clean TiN(100) surface, surface Ti atom (bonded to 5 N, and to O of the adsorbate; 0.1 Å below the adsorbate-free surface's top heavy atom; one of 3 alike) beside intact adsorbed Si(OEt)4, adsorption density 0.86 nm⁻² | PBEsol ΔSCF on r2SCAN+rVV10 geometries (remark: its lab check passed, but had no case like this) | core-level Ti 2p3/2 binding-energy shift (relative to the substrate's own line): 0.11 eV
hydroxylated anatase TiO2(001), with 4.7 terminal OH per nm², surface Ti atom (bonded to 6 O; 1.5 Å below the adsorbate-free surface's top heavy atom; Ti-O 1.83 to 2.18 Å) beside intact adsorbed ZrCl4, coverage 0.78 per nm² | HSE06 ΔSCF on r2SCAN+rVV10 geometries (remark: its lab check passed, but had no case like this; the real surface's full reconstruction is left out; less sure, as electrons probably drifted into a level that the hole pulls down; less sure for a transition metal in a compound) | core-level Ti 2p3/2 binding-energy shift (relative to the substrate's own line): 0.01 eV